{"compound": "ScNiSn", "space_group": "P-62m", "method": "r2SCAN", "reflectivity at 450 nm [%]": 49, "reflectivity at 550 nm [%]": 50, "reflectivity at 633 nm [%]": 53, "reflectivity at 650 nm [%]": 53}
{"compound": "ZnNi3", "space_group": "C2/m, no. 12", "method": "r2SCAN", "reflectivity at 450 nm [%]": 58, "reflectivity at 550 nm [%]": 63, "reflectivity at 633 nm [%]": 66, "reflectivity at 650 nm [%]": 67}
{"compound": "AlRhPt2", "space_group": "Fmmm, no. 69", "method": "r2SCAN", "reflectivity at 450 nm [%]": 64, "reflectivity at 550 nm [%]": 61, "reflectivity at 633 nm [%]": 58, "reflectivity at 650 nm [%]": 58}
{"compound": "La2YRu", "space_group": "Pnma", "method": "r2SCAN", "reflectivity at 450 nm [%]": 59, "reflectivity at 550 nm [%]": 57, "reflectivity at 633 nm [%]": 56, "reflectivity at 650 nm [%]": 57}